Computed values

| formula | system | functional | remark | result |
|---|---|---|---|---|
| hydrolysis of the Si–N bond in the silicon nitride cluster model Si(NH₂)₂(OH)-NHSiH₃ by water in aqueous solution | A-type (associative) path, +1 explicit H2O, neat water | PBE0-D3(BJ)/SMD//B3LYP-D4 | this method missed its lab check; in ωB97M-V/SMD it lies below a neighboring minimum, so is no barrier from that side | relative free energy of the second transition structure (H transfer) at 25 °C, with the sum of the isolated reactants set to zero 36.1 kJ mol⁻¹; Gibbs energy ΔG of transition state 3 (hydrogen transfer step) with respect to infinitely separated reactants at 25 °C 36.2 kJ mol⁻¹ |
| H₃PO₄ attack on a Si(OH)₃-OSi(OH)₃ cluster representing SiO₂ with Si–O bond rupture in aqueous medium | no additional explicit waters, 1 M etchant, associative pathway | ωB97M-V/SMD//B3LYP-D4 | this method missed its lab check; the vibrations don't confirm a saddle | ΔG‡(TS2) with respect to the separated reactants for Si–O bond scission at 25 °C 68.4 kJ mol⁻¹ |
| aqueous cleavage of the Si-O bond of Si(OH)3-OC2H5 (a cluster model of deposited SiO2) by water | associative pathway in pure water, 3 extra explicit H2O | PBE0-D3(BJ)/SMD//B3LYP-D4 | this method missed its lab check; in ωB97M-V/SMD it lies below a neighboring minimum, so is no barrier from that side | Gibbs free energy of TS2 (2 H transfers) relative to the separated reactants at 25 °C 82.4 kJ mol⁻¹; G_rel of the 3rd TS (2 H transfers, T = 25 °C, separated reactants as reference) 84.8 kJ mol⁻¹; G(TS4) − G(separated reactants) for Si-O cleavage at 25 °C 57.9 kJ mol⁻¹ |
| the aqueous oxidation of the Ge-Ge bond of GeH(GeH3)(OH)-GeH3 (a cluster model of germanium) by H2O2 with HCl | 3 further explicit waters, etchant at 1 mol/L, its parts already together, multistep oxidation | PBE0-D3(BJ)/SMD//B3LYP-D4 | this method missed its lab check; in ωB97M-V/SMD it lies below a neighboring minimum, so is no barrier from that side | relative free energy of the second transition structure (H transfer) at 25 °C, with the sum of the isolated reactants set to zero 29.0 kJ mol⁻¹ |
| water-induced Si–O bond rupture in a low-κ organosilicate modeled as a Si(CH₃)₂(OH)-OH cluster in aqueous solution | associative pathway in pure water, 3 extra explicit H2O | DLPNO-CCSD(T)/CBS//B3LYP-D4 plus ωB97M-V/SMD solvation | this method missed its lab check; in ωB97M-V/SMD it lies below a neighboring minimum, so is no barrier from that side | relative free energy of the second transition structure (H transfer) at 25 °C, with the sum of the isolated reactants set to zero 129.7 kJ mol⁻¹; Gibbs energy ΔG of transition state 3 (hydrogen transfer step) with respect to infinitely separated reactants at 25 °C 133.6 kJ mol⁻¹ |
| aqueous peracetic acid oxidizing the Si-Si bond of the SiGe model cluster Si(OH)₃-Si(SiH₃)₂GeH₃ | reactants plus 3 explicit H2O, etchant conc. 1 M, multistep oxidative route | PBE0-D3(BJ)/SMD//B3LYP-D4 | this method missed its lab check; in ωB97M-V/SMD it lies below a neighboring minimum, so is no barrier from that side | relative free energy of the second transition structure (H transfer) at 25 °C, with the sum of the isolated reactants set to zero 45.7 kJ mol⁻¹ |
| nucleophilic cleavage of the Si–Cl bond in Si(SiH₃)₃–Cl (a cluster model for Si following a halogen etch) by the F⁻ anion in aqueous media | 1 M etchant, 3 more waters treated explicitly, associative channel | ωB97M-V/C-PCM//B3LYP-D4 | this method missed its lab check; no saddle was found, so a constrained structure stands in for it | ΔG‡(TS2) with respect to the separated reactants for Si–Cl bond scission at 25 °C -31.9 kJ mol⁻¹ |
| H₃O⁺-mediated In–As bond hydrolysis in In(OH)₂(H₂O)–AsH₂ (InAs cluster model) in aqueous solution | explicit solvation by 6 extra waters, 1 molar etchant, hydrolytic mechanism | ωB97M-V/SMD//B3LYP-D4 | this method missed its lab check; the vibrations don't confirm a saddle; includes the metal's uptake of water; the metal may hold too few waters | ΔG‡(TS2) with respect to the separated reactants for In–As bond scission at 25 °C 1.7 kJ mol⁻¹ |
| the aqueous cleavage of the Si-Ge bond of Si(GeH3)(SiH3)(OH)-GeH3 (a cluster model of SiGe) by HF2⁻ | 3 further explicit waters, etchant at 1 mol/L, associative path | PBE0-D3(BJ)/SMD//B3LYP-D4 | this method missed its lab check; no saddle was found, so a constrained structure stands in for it | ΔG‡(TS2) with respect to the separated reactants for Si–Ge bond scission at 25 °C 64.0 kJ mol⁻¹ |
| Ge–N bond cleavage in GeF₃-NH₂ (a cluster model of an oxidized germanium nitride surface) by HCl in aqueous solution | 3 additional explicit water molecules, 1 M preassociated etchant, associative pathway | DLPNO-CCSD(T)/CBS//B3LYP-D4 plus ωB97M-V/SMD solvation | this method missed its lab check; in ωB97M-V/SMD it lies below a neighboring minimum, so is no barrier from that side | relative free energy of the second transition structure (H transfer) at 25 °C, with the sum of the isolated reactants set to zero -14.2 kJ mol⁻¹ |
| HF attack on a SiF₃-N(CH₃)₂ cluster representing SiCN with Si–N bond rupture in aqueous medium | 1 M etchant, 3 more waters treated explicitly, associative channel | ωB97M-V/C-PCM//B3LYP-D4 | this method missed its lab check; in ωB97M-V/SMD it lies below a neighboring minimum, so is no barrier from that side | Gibbs free energy of TS2 (2 H transfers) relative to the separated reactants at 25 °C 19.4 kJ mol⁻¹ |
| rupture of the Si–O linkage of Si(OH)F₂-OSiH₃ (a molecular model of SiO₂) on attack by HF together with H₃PO₄ in water | 3 additional explicit water molecules, 1 M preassociated etchant, associative pathway | ωB97M-V/SMD//B3LYP-D4 | this method missed its lab check | relative free energy of the second transition structure (H transfer) at 25 °C, with the sum of the isolated reactants set to zero 41.6 kJ mol⁻¹; Gibbs free energy of the second intermediate (adduct) relative to the separated reactants at 25 °C 35.4 kJ mol⁻¹ |
| the aqueous cleavage of the Si-N bond of Si(OSiH3)(NH2)2-NHSiH3 (a cluster model of silicon oxynitride) by HO2⁻ (keeping its O-O bond) | 3 further explicit waters, etchant at 1 mol/L, associative path | ωB97M-V/SMD//B3LYP-D4 | this method missed its lab check; in ωB97M-V/SMD it lies below a neighboring minimum, so is no barrier from that side | relative free energy of the second transition structure (H transfer) at 25 °C, with the sum of the isolated reactants set to zero 42.7 kJ mol⁻¹ |
| aqueous reaction in which water splits the Si-O bond of the Sn-silicate cluster SiF₃-OSn(OH)₃ | associative pathway in pure water, 3 extra explicit H2O | LC-ωPBE-D3(BJ)/SMD//B3LYP-D4 | this method missed its lab check; in ωB97M-V/SMD it lies below a neighboring minimum, so is no barrier from that side; includes the metal's uptake of water; the metal may hold too few waters; forms with a further bridge, which can be much lower, were left out | relative free energy of the second transition structure (H transfer) at 25 °C, with the sum of the isolated reactants set to zero -27.0 kJ mol⁻¹ |
| aqueous cleavage of the Ti-N bond of Ti(OOH)(OH)2-NHTi(OH)3 (a cluster model of titanium nitride in peroxide) by HF2⁻ | 3 additional explicit water molecules, 1 M etchant, pathway in which the metal first binds the incoming group | LC-ωPBE-D3(BJ)/SMD//B3LYP-D4 | this method missed its lab check; no saddle was found, so a constrained structure stands in for it; a structure keeps a stray imaginary mode; includes the metal's uptake of water; the metal may hold too few waters; forms with a further bridge, which can be much lower, were left out | ΔG‡(TS2) with respect to the separated reactants for Ti–N bond scission at 25 °C -14.4 kJ mol⁻¹ |